{"compound": "MnFeNi6", "space_group": "P4/mmm", "system": "+3.6% biaxial strain in the (110) plane", "method": "MEAM (force field)", "energy difference ΔE with respect to the unstrained lattice [meV per atom]": 28.54, "⟨σ_∥⟩ (tension positive) [GPa]": 10.73}
{"compound": "Al2GeSiO7", "space_group": "Cm, #8", "method": "r2SCAN meta-GGA", "average electron effective mass [mₑ]": 0.46}
{"compound": "In2AlP3", "space_group": "I-4m2, #119", "method": "GFN1-xTB (tight binding)", "remark": "without LO-TO splitting", "top zone-centre optical mode [cm^-1]": 365}
{"compound": "aluminium monosulfide (AlS)", "system": "2D form", "method": "MACE-MPA-0 (machine-learned potential)", "softest optical mode frequency at q = 0 (negative if unstable) [cm^-1]": 75.20}